DFT results

An In atom (bonded to 5 O; to 4 O without the defect; 2.65 Å from the defect) at interstitial H (charge -1; as a hydroxyl; nearest metals Zn at 2.4 Å, In at 2.7 Å, In at 2.8 Å, Zn at 2.9 Å and In at 2.9 Å) in InGaZnO₄ in a low-density amorphous state at 4.75 g/cm³ was studied in HSE06 on r²SCAN geometries (remark: such values missed their lab check, which had only other elements; a learned potential made the glass; metals trap two of the electrons, and in HSE06 such forms are almost never as stable as charge +1; includes a lasting rearrangement of the glass), where its ¹¹⁵In quadrupolar coupling constant C_Q equals 77 MHz.